1. WNbSeS₃ (Pm): r²SCAN+rVV10 elastic stiffness C11 208 GPa, elastic stiffness C12 55.5 GPa, elastic stiffness C13 9.2 GPa, elastic stiffness C22 212 GPa, elastic stiffness C23 8.4 GPa, elastic stiffness C33 51.7 GPa